DFT results

| crystal | system | functional | remark | result |
|---|---|---|---|---|
| a-SiO2 with 1.4 free OH/nm² | ligand transfer O* + COCl2 → O-COCl* + Cl*, which hands Cl to a top Si atom (originally bonded to 4 O), lateral cell area of 1.45 nm² | rev-vdW-DF2//r²SCAN+rVV10 | not checked against measurements; one patch of a glass that a learned potential made; the site is in a strained three-membered ring; the surface is metastable, as it has a lower form | energy barrier from the adsorbed state 1.54 eV; relative energy of the transition state, with the separated reactants as zero 1.07 eV; activation energy of the reverse reaction 2.24 eV; overall activation barrier (maximum energy increase from any state to a subsequent one) 1.54 eV |
| monoclinic HfO2(-111) ALD starting surface with 2.3 terminal hydroxyls and 2.3 bridging hydroxyls (OH) per nm² | reaction O-H* + Mn(EtCp)2 → O-Mn(EtCp)* + EtCpH (first ligand exchange), 1.31 nm² slab cell | rev-vdW-DF2//r²SCAN+rVV10 | r2SCAN+rVV10 missed its lab check on barriers; a lower path may exist; crowded by its periodic images | energy barrier measured from the adsorbed state 0.50 eV; energy barrier of the reverse surface reaction, from adsorbed products 0.56 eV |
| Ge(110) with a single hydrogen atom chemisorbed on each first-layer germanium atom | etch step (*Ge)(*GeH)2GeCl + HCl(g) → (*GeH)2GeCl2 + *GeH (HCl breaking the Ge-Ge back bond), periodic slab with a lateral area of 1.36 nm² | HSE06-D3(BJ)//r²SCAN+rVV10 with a ωB97M-V cluster correction | r2SCAN+rVV10 missed its lab check on barriers | activation energy Ea with respect to the adsorbed reactant state 2.16 eV; transition-state energy minus the sum of the isolated reactant energies 1.97 eV; reverse barrier height 2.04 eV |
| Si(100)-(2×1):Br with one Br per dimer atom | etch step (*Si)2SiBr2 + HF(g) → (*Si)SiBr2F + *SiH (HF breaking the Si-Si back bond; once the site has reacted with 1 Br2), periodic slab with a lateral area of 1.18 nm² | r²SCAN+rVV10 | this method missed its lab check on barriers; includes the strain of a crowded layer; one ligand starts as a bridge to another atom | activation energy Ea with respect to the adsorbed reactant state 1.73 eV; transition-state energy minus the sum of the isolated reactant energies 1.52 eV; reverse barrier height 2.27 eV |
| clean Si(001)-(2×1) apart from the reaction site | reaction I* + H* → HI(g) (recombinative desorption) at facing atoms of two dimer rows (Ge-I and Ge-H), 2.36 nm² slab cell | r²SCAN+rVV10 | this method missed its lab check on barriers; a state with two lone dangling bonds may have a lower, spin-polarized form; no saddle was found | activation energy 2.14 eV |
| hydroxylated α-Al2O3(0001) surface with 15.3 nm⁻² of bridging OH | reaction O-H* + WCl6 → O-WCl5* + HCl (first ligand exchange), periodic cell with a 1.37 nm² cross section | RPBE//r²SCAN+rVV10 | r2SCAN+rVV10 missed its lab check on barriers; a higher saddle may lie on the way; the saddle covers only a later part of the step | forward activation energy Ea (from the initial state) 0.04 eV; energy of the activated complex with the isolated reactants taken as zero 0.88 eV |
| otherwise adsorbate-free InP(110) surface | reaction Ga(C2H5)2* → GaC2H5* + H* + C2H4(g) (β-hydride elimination; the group's β H atom goes to a surface In atom that is bonded to its site) at two bonded surface atoms (In-H and P-Ga(C2H5)2), 1.47 nm² slab cell | rev-vdW-DF2//r²SCAN+rVV10 | not checked against measurements | Ea (relative to the path's starting point) 1.66 eV; energy barrier of the reverse surface reaction, from adsorbed products 0.11 eV; max(Ej − Ei) over all states i and later states j of the reaction path, including the desorbed state 1.79 eV |